## Rh(111) on PbWO4(101) (scheelite structure)
r2SCAN+rVV10 results
interface spacing: 2.18 angstrom

## Cr (110) on a Sr-ended SrVO3 (001) (cubic perovskite type) substrate
r2SCAN+rVV10 results
remark: the interface didn't stay intact
interface spacing: 1.48 angstrom